- C grain boundary diffusion along the Σ9 (221)[1-10] symmetric tilt boundary in fcc Rh: r²SCAN (remark: this method missed its lab check) energy barrier for interstitial carbon migration parallel to [1-10] 0.47 eV, energy barrier for interstitial carbon migration parallel to [11-4] 1.82 eV